Computed values

Task: estimate the GFN1-xTB (tight binding) result for ordered W$_{0.75}$Mo$_{0.25}$Se$_{2}$ (Pmm2, orthorhombic) (+3.6% strain applied along the [010] axis).
Answer: average volume per atom 20 Å^3/atom

Task: estimate the r2SCAN meta-GGA result for simple cubic bismuth (Pm-3m, cubic).
Answer: density of states N(E) averaged over approximately E$_{F}$ ± 0.2 eV 0.527 states/eV per atom and average Fermi velocity 17.49 10⁵ m/s

Q: What does PBE0@PBE give for Mg$_{2}$ZrSnO$_{6}$ (I4/m, tetragonal)?
A: The theoretical energy band gap is 4.5 eV.

Task: estimate the DFT (PBE) result for Nb$_{5}$P$_{6}$ (P6$_{3}$/mcm, hexagonal).
Answer: E$_{f}$ -0.7 eV per atom